Simulation summary

compound & space group & system & theory & result & observed \\
\hline
NaCl-type samarium monosulfide & - & 4f electrons treated as valence & r²SCAN+U & a-axis lattice constant 6.000 Å & a = 5.962 Å (NaCl type, powder, 301 K, X-ray diffraction) \\
Pd7AuSe2 & I4/mmm & - & r2SCAN & electric field gradient V$_{zz}$ at Au 0.87 ×10²¹ V/m²; EFG asymmetry parameter η at the Au site 0.00; absolute value of the nuclear quadrupole coupling constant of gold 11.5 MHz; position of the highest-frequency peak in the gold NQR spectrum 5.74 MHz & - \\
NpAgLi$_2$Se$_4$ & P2/m, No. 10 & - & r2SCAN & Drude plasma frequency 1.68 eV; root mean square (RMS) electron velocity on the Fermi surface 2.58 ×10⁵ m/s; bulk resistivity × electron mean free path 47.5 ×10⁻¹⁶ Ω m²; smallest principal plasma frequency 1.35 eV; plasma frequency along the direction where it is highest 2.11 eV; electrical resistivity times electron mean free path (ρ·λ) for transport along the best axis 31.9 ×10⁻¹⁶ Ω m² & - \\
HfFeNiAl & F-43m & - & r²SCAN + SOC & orbital magnetic moment of iron with spins along c 0.033 μ_B & - \\